r2SCAN run on VCrCo (space group P4/nmm) finished: colour parameter L* = 81, CIELAB red-green coordinate a* = 0.00, colour coordinate b* = 0.00, C* (CIELAB color) = 0.00
r2SCAN run on Sr3Ag3Zn2 (space group Cmcm) finished: colour parameter L* = 86, CIELAB red-green coordinate a* = 0.00, colour coordinate b* = 1, C* (CIELAB color) = 1
r2SCAN run on Ca3Hf2TaN6 (space group C2/m) finished: colour parameter L* = 50, CIELAB red-green coordinate a* = -3, colour coordinate b* = -15, C* (CIELAB color) = 15
r2SCAN run on Ag6ZnSn (space group P-1) finished: colour parameter L* = 89, CIELAB red-green coordinate a* = 2, colour coordinate b* = 3, C* (CIELAB color) = 3